Q: What does MACE-MPA-0 (machine-learned potential) give for ordered Ba$_{0.25}$Ca$_{0.75}$Si$_{2}$ in R32, No. 155?
A: The compression modulus is 62 GPa.